CoNiSi2 (Pmm2), +3% shear, axes [001] and [010] | PBE | magnetization M 0.08 μ_B/atom
M'-LuTaO4 (P2/c), +3% biaxial strain in the (001) plane | HSE06@PBE | computed direct gap E_g,dir 6.359 eV
ScAlN2 (P3m1), at 5 GPa | PBEsol | softest optical mode frequency at q = 0 (negative if unstable) 219.0 cm-1 | average ε_∞ 5.932 | direction-averaged n(0) 2.436 | optical birefringence (extraordinary minus ordinary) 0.000
InBAsBi (R3m) | PBE+D3(BJ) | density of states within about 0.2 eV of the Fermi energy 0.060 states/eV per atom
Pb4SeS3 (Pm-3m), -1.2% (001) biaxial strain | PBE | crystallographic density D_x 7.637 g/cm³ | average nearest-neighbour interatomic distance 2.996 angstrom | shortest Se–neighbor distance in the first coordination shell 2.996 angstrom | longest center-to-vertex distance in the Se coordination polyhedron 3.040 angstrom | lattice strain perpendicular to the (001) planes 0.259 %
Zr4PtZn (C2/m), -1% biaxial strain in the (001) plane | PBEsol | lattice constant a 11.21 angstrom | lattice parameter b 3.279 angstrom | unit-cell edge length c 6.588 angstrom | crystallographic density D_x 8.943 g/cm³ | average nearest-neighbour interatomic distance 2.850 angstrom | shortest Zn–neighbor distance in the first coordination shell 2.859 angstrom
SnSiO4 (Cmmm), in the unit cell of SnGeO4 | r2SCAN (remark: without LO-TO splitting) | highest-frequency Γ mode without LO–TO splitting 762 cm-1
RbPbI2Br (P4/mmm), at 1.5 GPa | PBEsol | atomic volume 42.7 A^3/atom
NaCdHBr2 (Pmmm) | PBEsol | crystallographic density D_x 4.460 g/cm³ | average nearest-neighbour interatomic distance 2.529 angstrom | lattice constant a 3.703 angstrom | lattice parameter b 3.830 angstrom | unit-cell edge length c 7.775 angstrom | mean distance between the cadmium site and the 2 closest atoms 1.852 angstrom
Cu6CrMn2F18 (P-3m1) | PBE+U | lattice constant a 9.213 angstrom | unit-cell edge length c 4.633 angstrom
ZrMoC2 (R-3m), uniaxial ε_[0001] = -3.6%, ε_⊥ = 0 | LAK | density of states within about 0.2 eV of the Fermi energy 0.310 states/eV per atom | mean carrier speed at the Fermi energy 5.296 10⁵ m/s
Na2LiAs3S6 (P2/m) | PBE | atomic volume 18.6 A^3/atom